Simulation summary

PET-OMat-S (machine-learned potential) gives Hf2Mo2C3Si (space group P3m1) a bulk modulus B0 of 222 GPa.